crystal & symmetry & functional & result \\
\hline
C$_{15}$H$_{14}$FNO$_{2}$ & C2, no. 5 & r2SCAN+rVV10 & N 2p orbital occupancy per atom 3.4; barycentre of the filled part of the N 2p band referenced to the valence band edge E$_{v}$ -4.06 eV; F 2p orbital occupancy per atom 5.2; barycentre of the filled part of the F 2p band referenced to the valence band edge E$_{v}$ -6.57 eV \\
La$_{5}$Ru$_{2}$Ge & I4/mcm, no. 140 & r2SCAN meta-GGA & ħω_p (intraband, unscreened) 2.34 eV; lowest unscreened intraband plasma energy over electric-field directions 2.22 eV; lowest bulk plasmon energy 11.30 eV; solar absorptance at zero transmittance 40 %; visible light transmittance of a 10 nm film 17 %; hyperbolic bandwidth 0.00 eV \\
Cs$_{3}$EuF$_{7}$ & Cm, no. 8 & r2SCAN meta-GGA & volume 24.0 Å^3/atom \\
C$_{22}$H$_{18}$N$_{4}$O$_{4}$ & P-1, no. 2 & r2SCAN+rVV10 & bulk modulus 18 GPa \\
Zr$_{4}$PdN$_{2}$ & Cmcm, no. 63 & r2SCAN meta-GGA & imaginary part of the interband dielectric function at 0.5 eV 52; imaginary part of the interband dielectric function at 0.75 eV 40; imaginary part of the interband dielectric function at 1 eV 34; imaginary part of the interband dielectric function at 1.25 eV 27; imaginary part of the interband dielectric function at 1.5 eV 21; imaginary part of the interband dielectric function at 2 eV 16 \\
Fe$_{2}$RhIr & P4/mmm, no. 123 & r2SCAN meta-GGA & reflection dip wavelength λ$_{dip}$ 740 nm; R$_{min}$ at the reflectivity dip 59 % \\
Ba$_{2}$Pt$_{4}$GaGe$_{3}$ & P-4m2, no. 115 & r2SCAN meta-GGA & worst-axis ρ$_{0λ}$ 33.1 ×10⁻¹⁶ Ω m² \\
Y$_{3}$Ru$_{2}$Pd & P4/mmm, no. 123 & r2SCAN meta-GGA & V$_{zz}$ at the Ru nucleus 1.49 ×10²¹ V/m²; EFG asymmetry parameter η at the Ru site 0.00; size of the Ru NMR quadrupolar coupling C$_{Q}$ 16.6 MHz; highest nuclear quadrupole resonance frequency of ruthenium 4.98 MHz; V$_{zz}$ at the Pd nucleus -5.79 ×10²¹ V/m²; EFG asymmetry parameter η at the Pd site 0.00 \\
SrPdPtSn$_{2}$ & I-4m2, no. 119 & r2SCAN meta-GGA & volume 23.9 Å^3/atom \\
Sc$_{12}$Ni$_{6}$Ge & Im-3, no. 204 & r2SCAN meta-GGA & Sc 3d partial density of states at the Fermi level per eV per Sc atom 1.27; Ni 3d partial density of states at the Fermi level per eV per Ni atom 0.46; Ge 4s partial density of states at the Fermi level per eV per Ge atom 0.009; Ge 4p partial density of states at the Fermi level per eV per Ge atom 0.26 \\
Mo4InGaC2 & P-6m2 & r2SCAN meta-GGA & ħω_p (intraband, unscreened) 4.65 eV; lowest unscreened intraband plasma energy over electric-field directions 1.81 eV; lowest bulk plasmon energy 19.37 eV; solar absorptance at zero transmittance 44 %; visible light transmittance of a 10 nm film 30 %; hyperbolic bandwidth 0.00 eV \\
BaMg$_{3}$Rh$_{2}$ & P6/mmm, no. 191 & r2SCAN meta-GGA & shortest Mg–Rh bond length 2.66 Å; shortest Ba–Rh bond length 3.62 Å \\
CsLa$_{3}$CCl$_{6}$ & C2/m, no. 12 & r2SCAN+rVV10 & conduction-band density-of-states effective mass 1.8 m₀; CB effective density of states at 300 K 6.2e+19 cm^-3; energy difference between the first and second conduction bands 0.09 eV; hole mass 0.34 m₀; hole DOS mass m$_{dh}$ 1.1 m₀; valence-band effective DOS at 300 K 2.8e+19 cm^-3 \\
Sr$_{10}$Mg$_{5}$WMo$_{4}$O$_{30}$ & P-1, no. 2 & HSE06 hybrid DFT & computed band-gap energy 3.59 eV \\
Mn2CoNi2PtAl2 & P-4m2 & r2SCAN meta-GGA & free-carrier plasma frequency 5.70 eV; Fermi-surface rms average of v$_{F}$ 7.81 ×10⁵ m/s; product of resistivity and mean free path 12.6 ×10⁻¹⁶ Ω m²; ω$_{p}$,min 5.47 eV; maximum Drude plasma frequency 6.14 eV; ρ$_{0λ}$ along the best axis 9.82 ×10⁻¹⁶ Ω m² \\
Pd$_{7}$Cu$_{4}$Sn & P-3m1, no. 164 & HSE06 hybrid DFT & computed band-gap energy 0.00 eV \\